Simulation summary

compound, symmetry, functional, result
Rb3Ca2UO6, #12, HSE06, largest absolute integrated magnetization in any U atomic sphere 0.89 μ_B
Pb3O(BO3)F, #57, r2SCAN+rVV10, m_e* 0.74 mₑ
C14H10O2, #2, r2SCAN+rVV10, energy above the convex hull 193 meV/atom; crystal binding energy relative to isolated atoms 5.40 eV atom⁻¹; crystal density 1.47 g/cm3
Ca2NiRhN2, Pmmm, r²SCAN, average Bader charge of Ca 1.45 e; average Bader charge of Ni 0.11 e; average Bader charge of Rh -0.16 e; average Bader charge of N -1.42 e
GaIrS, #31, r²SCAN, slope of E_g versus pressure -14.8 meV/GPa; theoretical volumetric deformation potential of the energy gap 2.10 eV; theoretical a_V (lowest direct gap) -0.10 eV; K 142 GPa
Mg4Pd2Zn3, #164, r²SCAN, width of the hyperbolic frequency range 0.00 eV; interband ε_2 averaged over 800–2500 nm 24
V3RhAu, I4mm, r²SCAN, product of resistivity and electron mean free path along the least favourable axis 17.4 ×10⁻¹⁶ Ω m²
LiMnPO4, #63, r2SCAN+U, a-axis electron effective mass 0.45 mₑ; electron effective mass along b 0.56 mₑ; effective mass of electrons along the crystallographic c axis 0.61 mₑ
Ca2CoRhO6, #2, r2SCAN+U, nearest-neighbour Co–O distance 1.90 Å; nearest-neighbour Rh–O distance 1.94 Å; nearest-neighbour Ca–O distance 2.30 Å
AlZr4N3, P63/mmc, HSE06, theoretical E_gap 0.00 eV
ordered CuGeAs0.5P1.5, #5, r²SCAN, ω_p 4.13 eV; root-mean-square Fermi velocity 5.00 ×10⁵ m/s; ρ·λ 16.2 ×10⁻¹⁶ Ω m²; lowest plasma frequency ω_p 4.04 eV; largest principal plasma frequency 4.23 eV; product of resistivity and electron mean free path along the most favourable axis 15.8 ×10⁻¹⁶ Ω m²
(N2H5)(BF4), C2/c, r2SCAN+rVV10, hole mass along the b-axis 3.6 mₑ; valence-band hole effective mass at an angle of 9° to a 15 mₑ
Sc4Cu3In, R-3m, r²SCAN, ω_p 4.47 eV; root-mean-square Fermi velocity 4.44 ×10⁵ m/s; ρ·λ 11.3 ×10⁻¹⁶ Ω m²; lowest plasma frequency ω_p 4.44 eV; largest principal plasma frequency 4.49 eV; product of resistivity and electron mean free path along the most favourable axis 11.2 ×10⁻¹⁶ Ω m²
ullmannite-type BiIrTe, -, r2SCAN shifted to the HSE06 gap, static refractive index n(0) 4.61; ε_∞ 21.3; real refractive index (589 nm) 5.69; direct absorption edge (α = 1 μm⁻¹) 1.24 eV; theoretical onset energy in excess of the band gap E_g 0.26 eV; direct absorption edge (α = 10 μm⁻¹) 1.38 eV
LaRuRhAs2, #119, r²SCAN, lanthanum 5d density of states at the Fermi energy per eV per lanthanum atom 0.63; lanthanum 4f density of states at the Fermi energy per eV per lanthanum atom 0.11; ruthenium 4d density of states at the Fermi energy per eV per ruthenium atom 0.47; rhodium 4d density of states at the Fermi energy per eV per rhodium atom 0.29; arsenic 4s density of states at the Fermi energy per eV per arsenic atom 0.031; arsenic 4p density of states at the Fermi energy per eV per arsenic atom 0.20
Sr3In4Al2, #8, r²SCAN, nearest-neighbour spacing d(Al–Al) 2.72 Å; nearest-neighbour In–Al distance 2.80 Å; nearest-neighbour Sr–In distance 3.36 Å; nearest-neighbour Sr–Al distance 3.37 Å
Sc2PtSn, #123, r²SCAN, Fermi-level density of states 0.45 per eV per atom
Y6Ge3TeSe2, #12, r2SCAN+rVV10, K_0 70 GPa
Fe3Cu, #65, r²SCAN, EFG tensor eigenvalue V_zz for Cu 1.80 ×10²¹ V/m²; EFG asymmetry parameter η at the Cu site 0.19; Cu NQCC (absolute value) 9.57 MHz; highest Cu NQR frequency 4.81 MHz
KH5, #44, r²SCAN, electron DOS effective mass 1.4 mₑ; N_C (300 K) 4.2e+19 cm^-3; energy offset of the second conduction band from the first 1.17 eV; hole eff. mass 1.3 mₑ; hole density-of-states effective mass 1.4 mₑ; effective valence band density of states (300 K) 4.4e+19 cm^-3
SrMgPH, #166, r²SCAN, Mg NQCC (absolute value) 1.82 MHz; highest Mg NQR frequency 0.547 MHz; EFG tensor eigenvalue V_zz for P 0.36 ×10²¹ V/m²; EFG asymmetry parameter η at the P site 0.00; EFG tensor eigenvalue V_zz for H 0.017 ×10²¹ V/m²; EFG asymmetry parameter η at the H site 0.00
SrPd4Sn2, #136, r²SCAN, nearest-neighbour Pd–Sn distance 2.67 Å; nearest-neighbour Sr–Sn distance 3.23 Å
VNiZn2, P4mm, r²SCAN, unscreened Drude ħω_p 3.63 eV; unscreened plasma energy (minimum over polarisation directions) 3.39 eV; lowest plasmon energy ħω_pl 14.34 eV; total solar absorptance of an opaque surface 40 %; T_lum (film thickness 10 nm) 16 %; width of the hyperbolic frequency range 0.00 eV
Ag2BiGeSe4, #31, HSE06, theoretical band gap with SOC 0.00 eV